Simulation summary

r2SCAN ΔSCF predicts that the Rhᵢ defect in wurtzite gallium mononitride (charge +3, atom: Rh with 6 N at 2.15 to 2.21 Å and 6 Ga at 2.32 to 2.76 Å, part of the defect) (remark: such values missed their lab check, which had only other elements) has an initial-state Rh 3d binding-energy shift with respect to the Rh interstitial with charge -1 of 5.51 eV.